Simulation summary

DFT (r2SCAN) gives an O atom (bonded to 1 In and 3 Zn; 2.47 Å from the defect) at interstitial H (charge -1; as H on metal; nearest metals Ga at 1.7 Å, Zn at 1.8 Å, Zn at 2.6 Å, In at 3.0 Å and Ga at 3.1 Å) in a-InGaZnO₄ obtained at a quenching rate of 270 K ps⁻¹ (remark: such values missed their lab check; a learned potential made the glass; usually not the lowest form at this charge) a quadrupole coupling C_Q of ¹⁷O of -2.33 MHz and a field-gradient asymmetry η of 0.37.